Calculated properties

According to GGA-PBEsol, 3C-CSi in F-43m (remark: doubtful: it includes the strain energy of another functional's geometry) has an energy relative to the R3m phase of 0.96 meV atom⁻¹.